Simulation summary

r²SCAN+rVV10 predicts that CuAl2(SeO3)4 in P2_1/c, No. 14 has an area-normalized exfoliation energy of 19.7 meV/Å², an exfoliation energy of 34 meV per atom, an ionisation energy I of the free-standing layer of 6.22 eV and a 1L electron affinity of 4.26 eV. r²SCAN+rVV10 gives MnGe2Te4 in R-3m, No. 166 an area-normalized exfoliation energy of 21.3 meV/Å², an exfoliation energy of 42 meV per atom, a monolayer density of states at the Fermi level of 0.30 per eV per atom, a work function W of the 2D sheet of 4.84 eV and a layer height h from lowest to highest nucleus of 10.46 Å. r²SCAN+rVV10 gives Pu3TeBr7 in P3m1 an area-normalized exfoliation energy of 9.8 meV/Å², an exfoliation energy of 57 meV per atom and an exfoliation energy relative to a lower-energy bulk stacking of 10.4 meV/Å². r²SCAN+rVV10 gives IrF3 in C2/m an area-normalized exfoliation energy of 17.2 meV/Å², an exfoliation energy of 54 meV per atom and an exfoliation energy relative to a lower-energy bulk stacking of 19.2 meV/Å². r²SCAN+rVV10 gives PtVTe4 in P2/m, No. 10 an area-normalized exfoliation energy of 27.8 meV/Å², an exfoliation energy of 125 meV per atom, an exfoliation energy of the unrelaxed monolayer of 34.8 meV/Å², a monolayer density of states at the Fermi level of 0.49 per eV per atom and a work function W of the 2D sheet of 5.19 eV. r²SCAN+U+rVV10 predicts that CoMnO4 in Pmc2_1, No. 26 has an area-normalized exfoliation energy of 22.0 meV/Å², an exfoliation energy of 51 meV per atom, an ionisation energy I of the free-standing layer of 8.80 eV and a 1L electron affinity of 6.91 eV. r²SCAN+rVV10 predicts that SnS2 in R-3m, No. 166 has an area-normalized exfoliation energy of 9.4 meV/Å², an exfoliation energy of 36 meV per atom and an exfoliation energy relative to a lower-energy bulk stacking of 16.1 meV/Å². r²SCAN+rVV10 predicts that C8H8Cu3I3N6S in P-1 has an area-normalized exfoliation energy of 20.2 meV/Å², an exfoliation energy of 26 meV per atom and an ionisation energy I of the free-standing layer of 4.09 eV. r²SCAN+rVV10 gives Sc2Se5O13 in P-1, No. 2 an area-normalized exfoliation energy of 32.5 meV/Å², an exfoliation energy of 42 meV per atom, an ionisation energy I of the free-standing layer of 6.61 eV and a 1L electron affinity of 2.94 eV. r²SCAN+rVV10 gives BiTeSe in C2/m, No. 12 an area-normalized exfoliation energy of 35.4 meV/Å², an exfoliation energy of 195 meV per atom and an ionisation energy I of the free-standing layer of 4.62 eV. r²SCAN+U+rVV10 gives LiMnI4 in P2/m, No. 10 an area-normalized exfoliation energy of 14.0 meV/Å², an exfoliation energy of 68 meV per atom, a monolayer density of states at the Fermi level of 0.43 per eV per atom, a work function W of the 2D sheet of 6.40 eV and a M_tot (monolayer) of 4 μB per formula unit. r²SCAN+rVV10 gives MnCrSe4 in C2/m, No. 12 an area-normalized exfoliation energy of 24.5 meV/Å², an exfoliation energy of 89 meV per atom, an exfoliation energy relative to a lower-energy bulk stacking of 25.1 meV/Å², a monolayer density of states at the Fermi level of 0.30 per eV per atom and a work function W of the 2D sheet of 5.86 eV. r²SCAN+U+rVV10 predicts that Fe7Sb10O18Cl8 in P-1 has an area-normalized exfoliation energy of 19.7 meV/Å², an exfoliation energy of 47 meV per atom, an ionisation energy I of the free-standing layer of 5.32 eV and a 1L electron affinity of 3.29 eV. r²SCAN+rVV10 gives BiSe2 in C2/m, No. 12 an area-normalized exfoliation energy of 24.3 meV/Å², an exfoliation energy of 141 meV per atom and an exfoliation energy of the unrelaxed monolayer of 37.1 meV/Å². r²SCAN+rVV10 gives RuS in P4/nmm, No. 129 an area-normalized exfoliation energy of 27.5 meV/Å², an exfoliation energy of 103 meV per atom, a monolayer density of states at the Fermi level of 0.25 per eV per atom, a work function W of the 2D sheet of 4.82 eV and a layer height h from lowest to highest nucleus of 2.48 Å. r²SCAN+rVV10 predicts that VSb3Se8 in R-3m has an area-normalized exfoliation energy of 18.1 meV/Å², an exfoliation energy of 75 meV per atom, a monolayer density of states at the Fermi level of 0.24 per eV per atom, a work function W of the 2D sheet of 5.58 eV and a M_tot (monolayer) of 1.98 μB per formula unit. r²SCAN+rVV10 predicts that NbPtSe4 in Cm, No. 8 has an area-normalized exfoliation energy of 23.2 meV/Å², an exfoliation energy of 83 meV per atom, a monolayer density of states at the Fermi level of 0.62 per eV per atom, a vacuum level shift ΔE_vac across the layer of 0.14 eV and a layer height h from lowest to highest nucleus of 3.49 Å. r²SCAN+rVV10 predicts that MnIrSe4 in P2/m, No. 10 has an area-normalized exfoliation energy of 29.8 meV/Å², an exfoliation energy of 114 meV per atom, a monolayer density of states at the Fermi level of 0.49 per eV per atom, a work function W of the 2D sheet of 5.58 eV and a M_tot (monolayer) of 0.12 μB per formula unit. r²SCAN+rVV10 gives ZnHCl in P2_1/c, No. 14 an area-normalized exfoliation energy of 13.4 meV/Å², an exfoliation energy of 38 meV per atom, an ionisation energy I of the free-standing layer of 7.62 eV and a 1L electron affinity of 3.07 eV. r²SCAN+rVV10 predicts that NbNi2S3 in P2_1/m, No. 11 has an area-normalized exfoliation energy of 24.1 meV/Å², an exfoliation energy of 72 meV per atom, a monolayer density of states at the Fermi level of 0.54 per eV per atom, a work function W of the 2D sheet of 5.43 eV and a layer height h from lowest to highest nucleus of 3.09 Å. r²SCAN+rVV10 predicts that C in R-3m, No. 166 has an area-normalized exfoliation energy of 15.7 meV/Å², an exfoliation energy of 19 meV per atom, an ionisation energy I of the free-standing layer of 5.35 eV and a 1L electron affinity of 4.39 eV. r²SCAN+rVV10 gives HfSnS4 in P2/m, No. 10 an area-normalized exfoliation energy of 16.7 meV/Å², an exfoliation energy of 64 meV per atom and an ionisation energy I of the free-standing layer of 6.92 eV. r²SCAN+rVV10 gives GaSBr in Pca2_1, No. 29 an area-normalized exfoliation energy of 12.8 meV/Å², an exfoliation energy of 41 meV per atom, an ionisation energy I of the free-standing layer of 7.53 eV, a 1L electron affinity of 3.90 eV and a layer height h from lowest to highest nucleus of 5.94 Å. r²SCAN+rVV10 gives Ca(SH)Br in P63mc an area-normalized exfoliation energy of 15.1 meV/Å², an exfoliation energy of 61 meV per atom, a vacuum level shift ΔE_vac across the layer of 1.87 eV and a layer height h from lowest to highest nucleus of 4.23 Å. r²SCAN+rVV10 gives C10H8Dy2N4O14S in C2/c, No. 15 (remark: 4f levels left out) an area-normalized exfoliation energy of 46.3 meV/Å², an exfoliation energy of 50 meV per atom, an exfoliation energy of the unrelaxed monolayer of 56.6 meV/Å² and an ionisation energy I of the free-standing layer of 6.21 eV. r²SCAN+rVV10 gives KBiHg2Br8 in P-1, No. 2 an area-normalized exfoliation energy of 12.8 meV/Å², an exfoliation energy of 69 meV per atom and an ionisation energy I of the free-standing layer of 7.17 eV. r²SCAN+rVV10 gives VTe2 in R-3m, No. 166 an area-normalized exfoliation energy of 21.2 meV/Å², an exfoliation energy of 80 meV per atom and an exfoliation energy relative to a lower-energy bulk stacking of 21.6 meV/Å². r²SCAN+rVV10 gives InRhCl6 in C2, No. 5 an area-normalized exfoliation energy of 12.5 meV/Å², an exfoliation energy of 52 meV per atom, an ionisation energy I of the free-standing layer of 7.36 eV and a 1L electron affinity of 4.90 eV. r²SCAN+rVV10 gives V2O5 in P1 an area-normalized exfoliation energy of 18.6 meV/Å², an exfoliation energy of 61 meV per atom, a vacuum level shift ΔE_vac across the layer of 0.37 eV and a layer height h from lowest to highest nucleus of 2.42 Å. r²SCAN+rVV10 gives GdAtBr2 in C2/m an area-normalized exfoliation energy of 10.7 meV/Å², an exfoliation energy of 63 meV per atom, an ionisation energy I of the free-standing layer of 6.93 eV and a 1L electron affinity of 4.10 eV. r²SCAN+rVV10 gives AuNb2S6 in C2/m an area-normalized exfoliation energy of 22.5 meV/Å², an exfoliation energy of 76 meV per atom, a monolayer density of states at the Fermi level of 0.21 per eV per atom, a work function W of the 2D sheet of 5.36 eV and a layer height h from lowest to highest nucleus of 3.70 Å. r²SCAN+rVV10 predicts that AmSe2Cl2 in C2/m, No. 12 has an area-normalized exfoliation energy of 10.2 meV/Å², an exfoliation energy of 50 meV per atom, an exfoliation energy relative to a lower-energy bulk stacking of 10.8 meV/Å² and a work function W of the 2D sheet of 5.77 eV.